Computed values

Q: What does HSE06 hybrid DFT give for Mn on Ga's site next to Sc on Ga's site in wurtzite GaN in P63mc (charge 0, spin 2, about Cs symmetry, nucleus: Ga with 4 N at 1.94 to 1.95 Å, 3.28 Å from the atom with the most spin, mean of 2 alike) (remark: the isotropic part lacks core polarization)?
A: The ⁶⁹Ga isotropic hyperfine coupling is 11.4 MHz and the b(⁶⁹Ga) (axial hf term, A∥ = a + 2b) is 0.73 MHz.

Task: estimate the HSE06 on r2SCAN geometries result for an O atom (bonded to 3 In and 1 Ga at 1.82 to 2.35 Å) in amorphous InGaO_x (In/Ga = 3/1) (quenched sample no. 5, free of defects) (remark: such values missed their lab check; a learned potential made the glass).
Answer: oxygen-17 quadrupolar coupling C_Q -3.04 MHz

Q: What does HSE06 hybrid DFT give for a complex of a N substitutional on O and a N substitutional on O (NO–NO) in hexagonal La2O3 in P-3m1, trigonal (charge -1, spin 1/2, on the O site with 6 La at a mean 2.73 Å and the O site with 4 La at a mean 2.39 Å, about Cs symmetry, nucleus: La with 2 N at 2.34 to 2.78 Å and 5 O at 2.37 to 2.83 Å, 2.78 Å from the atom with the most spin, mean of 2 alike) (remark: this charge is never the stable one; the isotropic part lacks core polarization)?
A: The eigenvalue of the ¹³⁹La hyperfine interaction tensor with the smallest absolute value is -12.0 MHz, the middle eigenvalue of the ¹³⁹La hyperfine interaction tensor (ordered by absolute value) is -13.8 MHz and the lanthanum-139 principal hyperfine constant Azz (largest in magnitude) is 15.6 MHz.

Q: What does rev-vdW-DF2 + harmonic transition-state theory give for the inward N diffusion step at the Ti5Si3(0001) surface terminated by Si and Ti (2.1 nitrogen atoms nm⁻², surface to subsurface (depth ≤ 2.15 Å), most stable site in each region) (remark: not checked against measurements)?
A: The common logarithm of the first-order rate constant (s⁻¹) at 200 °C is 8.7, the common logarithm of the first-order rate constant (s⁻¹) at 300 °C is 9.4 and the common logarithm of the first-order rate constant (s⁻¹) at 400 °C is 9.9.

Task: estimate the dielectric-dependent r2SCAN hybrid on r2SCAN geometries result for Sb_As at the Ga core of the perfect 60° dislocation in GaAs in F-43m, cubic (Burgers vector 1/2⟨110⟩, line along ⟨110⟩, glide plane (111), core structure: glide set, with a 5/7 ring and a single period, one defect per 16.0 Å of line) (remark: the same calculation in r2SCAN missed its lab check in Si).
Answer: defect–dislocation interaction energy at defect charge q = 0, with attraction counted as positive 0.57 eV

Task: estimate the r2SCAN meta-GGA result for interstitially incorporated Ag in amorphous Ni55W45 (relaxation started from the biggest holes in the network, averaged over sites) (remark: not checked against measurements; a learned potential made the glass; other atoms move most in some hops).
Answer: saddle-point solution energy of the lowest-barrier hop vs. bulk Ag 3.32 eV

Task: estimate the LAK on r2SCAN geometries result for an H atom (neighbours Zn at 1.64 Å (which has 3 O), Zn at 1.64 Å (3 O); nearest O at 2.59 and 2.67 Å) at interstitial H (charge -1; as H on metal; nearest metals Zn at 1.6 Å, Zn at 1.6 Å, Ga at 2.7 Å, Ga at 3.0 Å and Ga at 3.4 Å) in amorphous GaZnO_x (Ga/Zn = 1/1) (remark: such values missed their lab check, which had only other elements; a learned potential made the glass; usually not the lowest form at this charge; includes a lasting rearrangement of the glass).
Answer: ²H NMR quadrupolar coupling parameter C_Q 0.093 MHz and asymmetry ηQ of the quadrupole coupling tensor 0.20

Task: estimate the PBEsol on HSE06 geometries result for a complex of a N substitutional on O and an Y-site vacancy (NO–VY) in cubic Y2O3 (charge 0, spin 1, on the Y site with 6 O at a mean 2.28 Å, about C1 symmetry, nucleus: Y with 6 O at 2.18 to 2.63 Å, 3.42 Å from the atom with the most spin, mean of 2 alike) (remark: the isotropic part lacks core polarization).
Answer: ⁸⁹Y isotropic hyperfine coupling constant -4.13 MHz and anisotropic ⁸⁹Y hyperfine parameter b (A∥ = a + 2b) -0.63 MHz

Task: estimate the HSE06 hybrid DFT result for a N interstitial (N_i) in ordered Mg0.5Zn0.5O in Pmc21, orthorhombic (alloy with ordered site occupancies) (remark: a lower state may be missing; this method missed its lab check on levels).
Answer: 300 K emission peak width (FWHM) for capture of a VBM hole by the 0 charge state 0.84 eV

Q: What does DD-r2SCAN give for the O self-interstitial (O_i) in ferroelectric orthorhombic HfO2 (M_tot = 0 μ_B at q = +2, M_tot = 1 μ_B at q = +1, metastable state at q = +1) (remark: a lower electronic state was found; one charge is never the lowest (negative U); such values missed their lab check)?
A: The vertical transition energy for radiative electron capture, initial charge state +2 is 0.94 eV and the vertical photoionisation energy for hole release from charge state +2 is 5.94 eV.

Task: estimate the DD-PBE0 on HSE06 geometries result for a complex of a Na substitutional on Mg and an O-site vacancy (NaMg–VO) in periclase (MgO) (charge 0, spin 1/2, about C4v symmetry, nucleus: O with 6 Mg at 2.09 to 2.14 Å, 3.67 Å from the atom with the most spin, mean of 4 alike) (remark: the sign means little, as η is near 1).
Answer: ¹⁷O quadrupole coupling constant -0.56 MHz

Q: What does binary-encounter-Bethe (BEB) theory on G0W0 levels//ωB97X-D3(BJ) give for gaseous Co(iPr-amd)2 (name: bis(N,N'-diisopropylacetamidinato)cobalt) (remark: not checked against measurements)?
A: The total electron-impact ionization cross section at 8 eV is 0.287 Å², the total electron-impact ionization cross section at 10 eV is 1.43 Å², the total electron-impact ionization cross section at 12 eV is 3.18 Å², the total electron-impact ionization cross section at 15 eV is 9.00 Å², the total electron-impact ionization cross section at 20 eV is 21.9 Å² and the total electron-impact ionization cross section at 30 eV is 40.5 Å².

Q: What does RPBE give for diffusion of the pair of substitutional Cu and a vacancy on Al sites along the coincidence interface of Al3Sc(111) with Ta-terminated WC-type TaN(0001) (1:4 coincidence cell, rotation angle 0°, TaN strained by -1.6% and -1.6%) (remark: the same calculation in r2SCAN missed its lab check; an idealized interface)?
A: The [10-1] migration barrier is 1.07 eV, the [-12-1] migration barrier is 1.07 eV, the lowest activation energy for migration along the boundary minus that in the bulk is 0.07 eV and the migration barrier in the easiest direction minus the bulk's, plus the segregation energy is 0.67 eV.

Q: What does r2SCAN ΔSCF on r2SCAN+rVV10 geometries give for an O atom (bonded to H and C, and to Al of the surface; donating an H bond to O) of intact adsorbed acetic acid on α-Al2O3(1-102) after hydroxylation, with 4.1 OH/nm² in terminal and 4.1 OH/nm² in bridging positions (surface coverage 0.82 nm⁻²) (remark: not checked against measurements; a bond of the surface opens)?
A: The O 1s core-electron binding energy shift (ΔCEBE) relative to the O with bonded neighbours H and C in AcOH vapour is -2.43 eV, the initial-state term of the O 1s core-level binding-energy shift relative to O with H and C neighbours in gaseous AcOH is -0.58 eV and the final-state screening contribution to the O 1s XPS shift with respect to O bonded to H and C in gas-phase AcOH is -1.85 eV.

Task: estimate the HSE06 hybrid DFT result for N_O defect near the interface between amorphous Al2O3 and the amorphous InGa3Zn2O8 beneath it (layer: amorphous InGa3Zn2O8, distance from interface 1: 2.5 Å, bonded atoms: 2 Ga + 2 Zn) (remark: one site in one model; a metastable level; this method missed its lab check).
Answer: 0/-1 trap level above the valence band edge of amorphous InGa3Zn2O8 1.65 eV, EC − Et (0/-1, a-InGa3Zn2O8) 1.21 eV, 0/-1 trap level above the valence band edge of amorphous Al2O3 1.40 eV and EC − Et (0/-1, a-Al2O3) 4.03 eV

Q: What does ωB97M-V/SMD//B3LYP-D4 with 12 explicit outer waters give for the aqueous species Ce(C2O4)(OH)(H2O)5⁺ (square antiprismatic, singlet, ligand bound by 2 carboxyl O; ligand, in any protonation state: oxalate)?
A: The combined IAO charge of all outer-sphere H2O molecules is 0.47 e.

Q: What does RPBE//rev-vdW-DF2 give for (CH3)2NNH2(ads) on CO-precovered Mo(110) with a CO areal density of 10.7 × 10^14 cm⁻² (1.12 nm² surface supercell) (remark: the same calculation in rev-vdW-DF2 missed its lab check on clean surfaces)?
A: The energy of adsorption (negative = exothermic) is 1.63 eV and the weakening of adsorption relative to the clean surface (positive if weaker) is 2.24 eV.

Task: estimate the HISS result for interstitial H in amorphous In-Sn oxide (In:Sn = 5:1) (155-atom sample no. 2) (remark: a learned potential made the glass; the activation energy is too high, to judge by measurements on In-Ga-Zn oxides).
Answer: macroscopic migration barrier, highest saddle on the easiest long-range path minus deepest-site energy, q = +1 1.41 eV

Task: estimate the transition-state theory on PBEsol with r2SCAN+rVV10's prefactor result for Pt/Au(111) (single adatom, 1.5% biaxial tensile strain) (remark: not checked against measurements).
Answer: rate constant k_hop(25 °C) per path, easiest direction 9.5e+08 s⁻¹, rate constant k_hop(100 °C) per path, easiest direction 4.6e+09 s⁻¹, rate constant k_hop(250 °C) per path, easiest direction 2.7e+10 s⁻¹ and rate constant k_hop(400 °C) per path, easiest direction 7.4e+10 s⁻¹

Task: estimate the DD-PBE0 on HSE06 geometries result for a Ru substitutional on Al (RuAl) in wurtzite AlN (charge -2, spin 3/2, about C3v symmetry, nucleus: Al with 4 N at 1.82 to 1.91 Å, 3.27 Å from the atom with the most spin, mean of 3 alike).
Answer: ²⁷Al quadrupolar coupling constant -5.65 MHz and Voronoi atomic spin population ρ 0.009 electrons

Task: estimate the r2SCAN meta-GGA result for a near-interface Ga dangling bond backed by three N, HfO2 on GaN(0001) (0.7 Å into the GaN from interface 1, the Ga face, (0001), of GaN against HfO2, total charge 0, reaction: Ga-H → bare Ga + H on a nearby anion) (remark: one path at one site in one model; the products have a lower arrangement; not checked against measurements).
Answer: activation energy of the reverse reaction 0.08 eV and reaction energy 2.02 eV

Task: estimate the r2SCAN on r2SCAN+rVV10 geometries result for a C atom (in C16H41HfN4; bonded to 3 H and C; one of 8 alike) of reacted Hf(NEt2)4 (turned into C16H41HfN4 (with H from the slab, on O)) on hydroxylated monoclinic ZrO2(-111), with 4.5 bridging OH per nm² (coverage 0.56 per nm²) (remark: other products may be lower).
Answer: Q_Bader of C (ground state) 0.02 e, Bader charge on C in the core-hole state, including the charge of the hole -1.09 e, screening electrons gained by the adsorbate with the core hole (Bader count, which overstates charge transfer) 0.07 and spread of initial-state C 1s binding-energy shifts over like sites (maximum minus minimum) 0.56 eV

Task: estimate the r2SCAN meta-GGA result for diffusion of the pair of substitutional S and a vacancy on Si sites in bulk CoSi2 (remark: this method missed its lab check).
Answer: activation barrier for migration 2.08 eV

Task: estimate the r2SCAN ΔSCF on HSE06 geometries result for an Al atom (bonded to 5 O at 1.76 to 2.04 Å; 3.2 Å from the defect's centre; 3.8 Å into the amorphous Al2O3 from the interface) at an O vacancy (charge +2; 1.9 Å into the amorphous Al2O3 from the interface) in a stack of amorphous Al2O3 on β-Ga2O3(-201) (remark: atoms' shifts narrowly missed their lab check; one small model of the interface; the glass has partly ordered; the frozen core made Al's shifts 12% off in test molecules).
Answer: core-level shift (CLS) of Al 2p from its mean binding energy inside the pristine (defect-free) amorphous Al2O3 1.18 eV

Task: estimate the PBEsol (partly with r2SCAN force constants) + T-matrix and Boltzmann transport result for a Cr interstitial (Cr_i) in zincblende Ge0.5Si0.5 (ordered cell, defect charge +1, 2S = 5, no phonon scattering by free carriers) (remark: the same calculation in r2SCAN missed its lab check on dopants that give free carriers; leaves out scattering by the defect's spin or reorientation; the real, disordered material conducts heat much less well).
Answer: defect concentration at which κ_latt(300 K) is 10% below its defect-free value 5.9e+18 cm⁻³ and defect concentration at which κ_latt(300 K) is 50% below its defect-free value 1e+20 cm⁻³

Q: What does RPBE ΔSCF on r2SCAN+rVV10 geometries give for a surface Ir atom (bonded to H and 9 Ir, and to C of the adsorbate; 0.3 Å above the adsorbate-free surface's top heavy atom) beside the adsorbed product of the step C5H5* → C5H4* + H* (earlier: Cp is adsorbed alone) on pristine Ir(111) (surface coverage 0.98 nm⁻²) (remark: its lab check passed, but had no case like this; the product may have lower forms)?
A: The Ir 4f7/2 binding energy (referenced to the Fermi level, calibrated to one measured line) is 60.59 eV and the Ir 4f7/2 binding energy shift relative to the substrate peak is -0.22 eV.

Task: estimate the r2SCAN meta-GGA result for a Zn atom (bonded to 4 O; 2.57 Å from the defect) at interstitial H (charge +1; as a hydroxyl; nearest metals Ga at 2.4 Å, Zn at 2.4 Å, Zn at 2.6 Å, In at 2.6 Å and In at 2.7 Å) in amorphous mixed oxide of indium, gallium and zinc in the atomic proportions 3:2:1 (remark: not checked against measurements; a learned potential made the glass; without the cell's charged background, about 0.2 eV higher per unit of positive charge; with the core hole its sign may differ).
Answer: Zn 1s binding energy shift in the initial-state approximation, relative to the Zn mean in the pristine film 0.41 eV and Zn 1s binding energy shift in the initial-state approximation, relative to the same atom without the defect 0.04 eV

Task: estimate the DD-RSH-CAM result for a Se substitutional on O (SeO) in Aurivillius-phase SrBi2Ta2O9 in Cmc21, orthorhombic (8b site, CN = 1 (Ta), d_avg = 1.89 Å) (remark: an unsure finite-size correction).
Answer: (+6/0) thermodynamic transition level above the valence band edge 2.58 eV and (+6/0) thermodynamic transition level below the conduction band edge 1.85 eV

Task: estimate the r2SCAN on r2SCAN+rVV10 geometries result for one NO molecule in low-k organosilicate glass (SiCOH) with a 1:1 CH3:Si ratio (Si22C22O33H66 supercell) (diffusion bottleneck in a single cell, its center 2.22 Å from the closest atom of the guest-free glass, closest contact d(O–H) = 2.39 Å) (remark: not checked against measurements; the glass is a bond-switching model; the search can miss sites where the gas takes an electron or reacts; the gas only turns or shifts at the saddle; the barrier is only a lower bound for its path; a lower path may be missing).
Answer: energy barrier for permeation from the gas phase to the highest saddle point on the most favourable path through the glass 0.29 eV and activation energy for diffusion, from the most stable site to the top of the easiest path through the glass 0.37 eV

Q: What does r2SCAN+rVV10 give for the ligand transfer F* + SiBr4 → Br* + SiFBr3, which hands Br to a top Ga atom (originally bonded to 3 F and 2 O) on fluorinated β-Ga2O3(010) with 11.6 F/nm² (surface unit cell of 1.37 nm²) (remark: this method missed its lab check on barriers; a more strongly bound state lies off this path; the saddle covers only part of the step; the surface is metastable, as it has a lower form)?
A: The highest overall barrier between any state and a later state, with the desorption step counted is 0.70 eV.

Task: estimate the r2SCAN on r2SCAN+rVV10 geometries result for a Pca2_1 ZrO2 (100) slab in vacuum (6 cation layers) (polarization along c, 1×2 supercell of 51 Å², unpassivated, 1 La on Zr sites and 1 F on O sites, dopants in the first subsurface cation layer) (remark: the same calculation in r2SCAN+rVV10 missed its lab check).
Answer: dopant segregation energy (mid-film reference, negative when segregation is favored) -0.419 eV per La

Task: estimate the B3LYP-D4/C-PCM result for the aqueous oxidation of the Ge-H bond of Ge(SiH3)3-H (a cluster model of SiGe) by peracetic acid with HF (3 further explicit waters, etchant at 1 mol/L, its parts already together, one-step oxidation) (remark: this method missed its lab check; B3LYP-D4 and ωB97M-V disagree, so the saddle may be misplaced; ωB97M-V's barriers for Ge and SiGe are far above those from measured etch rates).
Answer: Gibbs free energy at 25 °C of the upper point relative to the lower point (points taken from the ωB97M-V barrier) 90.2 kJ/mol